Simulation summary

| Crystal | Symmetry | System | Method | Remark | Result |
|---|---|---|---|---|---|
| As in place of N at the 180° domain wall on (10-10) in wurtzite AlN | - | the zigzag inversion boundary IDB*, charge 0, one defect per 93 Å² of wall | HSE06 on r²SCAN+rVV10 geometries | not checked against measurements | defect binding energy at the domain wall, where positive values favour binding 0.038 eV; magnitude of the defect energy difference between the two domains 0.000 eV |
| reaction Rh(C2H4)(CO)(g) + e⁻ → Rh(CO)⁻(g) + C2H4(g) | - | - | r²SCAN-D4//ωB97X-D3(BJ) | not checked against measurements | minimum energy thermochemically required for the reaction at 0 K 0.21 eV |
| w-Al0.67Sc0.33N:Y with Y at 16.7% of cation sites | - | (0001) film at +2% biaxial strain, one quasi-random Al24Sc16Y8N48 cell | PBEsol | not checked against measurements | cell length a 3.481 Å; c 4.775 Å |
| W | Im-3m, #229 | kink in a ledge lying along [001] on the (110) surface plane, unreconstructed, from the vicinal (10 5 -1) surface with kinks 7.9 Å apart and terraces 6.7 Å wide | PBEsol | - | E_kink(unrelaxed) − E_kink(relaxed) 62 meV; number of extra broken bonds per kink relative to the straight step (3.28 Å cutoff) 1 |